Compound; Symmetry; Theory; DOS(EF) [per eV per atom]
orthorhombic silver gold selenide (AgAuSe); Fddd; r²SCAN+D4; 0.01
B2 VRu; Pm-3m; DFT-r2SCAN; 0.974
tetragonal Mn-Co compound MnCo3; I4/mmm; DFT-r2SCAN; 0.746
Ti2V2W3Zn; P4mm; DFT-r2SCAN; 0.88
monoclinic ScTeS; C2/m; DFT-r2SCAN; 0.11
hexagonal tungsten boride (W3B5); P-62m; DFT-r2SCAN; 0.31
monoclinic rhenium germanide (ReGe2); C2/m; DFT-r2SCAN; 0.38